Computed values

Within DFT-LDA, hexagonal SrLi6Zn4 (P-6m2) (fixed SrMg6Zn4 cell) is found to have a DOS near E_F (about ±0.4 eV) of 0.513 states/eV per atom. trigonal Zr2HfS2Se4 (P3m1) (biaxially strained by -0.75% in the (0001) plane) was studied in HSE06+BSE, where its median optical excitation energy equals 2.870 eV.